According to r²SCAN, ScZr [C2/m] has a nearest neighbours (Sc–Sc) of 3.12 Å and a nearest neighbours (Zr–Zr) of 3.17 Å.
According to r²SCAN, tetragonal lanthanum oxyfluoride has a calculated band gap of 5.0 eV.
According to r²SCAN+rVV10, CsNaO [P4/nmm] has a nearest neighbours (Na–O) of 2.35 Å and a nearest neighbours (Cs–O) of 3.06 Å.
At the HSE level, AcNbVO6 [C2] shows a calculated band gap of 3.0 eV.